Computed values

CaSnZn (space group F-43m), (110) surface, 7.0 Å film
functional: HSE06
calculated band gap: 0.4 eV

C2InNb4P (space group P-6m2), (11-20) surface, 6.4 Å film
functional: r²SCAN
calculated band gap: 0.0 eV

AgNCO (space group R-3), As substituting for N, 1 in 12
functional: SCAN+rVV10
remark: doubtful: it includes the strain energy of another functional's geometry
substitution energy: 1.9 eV

CuPd2Ta (space group P4/mmm), (110) surface, 10.0 Å film
functional: sX-LDA
calculated band gap: 0.0 eV

Mg5Zn (space group P-6m2)
functional: HSE06
density of states within about 0.2 eV of the Fermi level: 0.331 states/eV per atom

Cr2GaSe8V2 (space group Imm2), (110) surface, 10.1 Å film
functional: r2SCAN+rVV10
remark: doubtful: it includes the strain energy of another functional's geometry
surface energy: 0.4 J/m²

Cl6InMgV (space group P312)
functional: r²SCAN
magnetic moment: 0.2 μB per atom

Sc3RuAl3Sn2 (space group P-62m)
functional: HSE06
density of states within about 0.2 eV of the Fermi level: 0.203 states/eV per atom

O8Sr2Ti3 (space group C2/m), In_Ti defect (site 2 of 2), 1 in 6
functional: RS-DDH
calculated gap between filled and empty levels: 2.673 eV
net spin moment of the cell: 1 μB
largest spin moment on one atom: 0.498 μB

Ag2CuAsS4 (space group I-4), Zn substituting for Ag (site 1 of 2), 1 in 10
functional: LDA
calculated gap between filled and empty levels: 0.000 eV

Al3B2P5 (space group R3m), neutral Va_B defect (site 2 of 2), 30-atom cell
functional: RS-DDH
remark: doubtful: the moment doesn't fit the electron count, so bands are partly filled on this k-mesh
calculated widest gap near the Fermi level: 0.354 eV
calculated gap between filled and empty levels: 0.000 eV
net spin moment of the cell: 1.995 μB
largest spin moment on one atom: 0.228 μB

CdZnSeTe (space group P1)
functional: PBEsol
calculated widest gap near the Fermi level: 0.504 eV
calculated gap between filled and empty levels: 0.504 eV

CoSc5 (space group C2/m), (100) surface, 5.1 Å film
functional: r2SCAN+rVV10
surface energy: 1.3 J/m²

AgBS2 (space group C2/c), (001) surface, 4.6 Å film
functional: HSEsol
calculated band gap: 3.3 eV

NiPd2Sc4Zn (space group R-3m), neutral Va_Ni defect, 32-atom cell
functional: PBEsol
density of states within about 0.4 eV of the Fermi level: 0.778 states/eV per atom

Al5Pd (space group I4/mcm), neutral Va_Pd defect, 48-atom cell
functional: LDA
density of states within about 0.4 eV of the Fermi level: 0.303 states/eV per atom

Zr2ScIr6Co3 (space group C2/m)
functional: HSE06
remark: doubtful: it relaxed to a cell whose proportions differ from the given one's by over 8%
calculated band gap: 0.0 eV

CuZr8 (space group I4/mmm)
functional: MEAM (force field)
lowest optical phonon at the zone centre (negative if imaginary): 87.97 cm⁻¹

AgBa2Mg3 (space group R-3m), neutral Va_Ag defect, 24-atom cell
functional: r²SCAN
density of states within about 0.4 eV of the Fermi level: 0.843 states/eV per atom

AsBi2Te (space group R-3m), (10-10) surface, 3.9 Å film
functional: HSE06
calculated band gap: 0.0 eV

CoGa2Sc4Zn (space group R-3m), Ag_Zn defect, 1 in 4
functional: r²SCAN
lattice constant a: 4.674 Å
lattice constant c: 22.88 Å
mean distance from the doped site to its 14 nearest neighbours: 3.079 Å
change in volume per atom: 0.640 %

PtAg3 (space group P-6m2)
functional: BLYP
formation energy: 0.0 eV per atom

CaNb6Sn6 (space group P6/mmm), Cd_Sn defect (site 1 of 3), 1 in 12
functional: r2SCAN+SOC
remark: doubtful: it includes the strain energy of another functional's geometry
substitution energy: 1.4 eV

CoFeMnTi (space group F-43m), (110) surface, 4.0 Å film
functional: vdW-DF-C09
remark: doubtful: it includes the strain energy of another functional's geometry
surface energy: 3.1 J/m²